First-principles data

## hafnium monosilicide/cadmium sulfide (0001) interface
r2SCAN with HSE06 band edges results
remark: this method failed a lab check: a barrier's change between two contacts on one III–V crystal; this method failed a lab check: a barrier's change between two nitrides or other such compounds on Si or Ge
n-SBH: 0.45 eV
p-SBH: 1.71 eV

## largely disordered BeTi on top of amorphous hafnium oxide, interfacial oxygen 2 nm⁻²
r2SCAN with HSE06 band edges results
remark: a learned potential made the glass; doubtful
p-SBH: 4.294 eV